Computed values

formula & space group & system & method & remark & energy of substitution [eV] \\
\hline
InGa$_{2}$Sb$_{3}$ & P3m1 & tin substituting for antimony (site 3 of 6), sublattice concentration 1/18 & PBEsol & - & 0.47 \\
AgCu$_{2}$Al$_{5}$ & Cm & gallium substituting for aluminum (next to 3 Ag, 5 Al and 5 Cu), sublattice concentration 1/15 & BEEF-vdW & doubtful: it includes the strain energy of another functional's geometry & 0.22 \\
Zn$_{4}$S$_{3}$Se & Cm & iodine substituting for sulfur (site 1 of 6), sublattice concentration 1/12 & MACE-MPA-0 (machine-learned potential) & - & 1.14 \\
perovskite YTiO3 & Pnma & P substituting for O (5-fold site), 1 in 24 & HSE06 & doubtful: it includes the strain energy of another functional's geometry & 6.63 \\
delafossite CuInO$_{2}$ & R-3m & platinum substituting for indium, sublattice concentration 1/7 & TPSS & doubtful: it includes the strain energy of another functional's geometry & 3.79 \\
MoCu$_{2}$Al$_{6}$ & P-3m1 & iron substituting for molybdenum, sublattice concentration 1/4 & LDA & doubtful: it includes the strain energy of another functional's geometry & -0.46 \\
A15 Mo$_{3}$Sn & Pm-3n & bismuth substituting for tin, sublattice concentration 1/8 & r2SCAN & - & 1.79 \\
B2 PdAl & Pm-3m & iron substituting for palladium, sublattice concentration 1/16 & MS-PBEl & doubtful: it includes the strain energy of another functional's geometry & 1.23 \\
α-TeO$_{2}$ & - & yttrium substituting for tellurium, sublattice concentration 1/8 & WC & doubtful: it includes the strain energy of another functional's geometry & -5.61 \\
Fr$_{2}$AgBiI$_{6}$ & Fm-3m & tin substituting for bismuth, sublattice concentration 1/4 & MS-B86bl & doubtful: it includes the strain energy of another functional's geometry & 0.13 \\
Hf$_{2}$Zr$_{3}$Se$_{7}$Te$_{3}$ & P1 & phosphorus substituting for selenium (site 4 of 7), sublattice concentration 1/14 & r²SCAN+D3(BJ) & - & 1.73 \\
HfZr$_{2}$TiSe$_{8}$ & P3m1 & chlorine substituting for selenium (site 7 of 8), sublattice concentration 1/32 & r²SCAN+D3(BJ)-ATM+SOC & doubtful: it includes the strain energy of another functional's geometry & -0.39 \\